Simulation summary

| Compound | Method | Spin moment of Eu [μB] | Spin moment of Os [μB] |
|---|---|---|---|
| skutterudite EuOs4Sb12 | r2SCAN+D4 | 6.86 | 0.14 |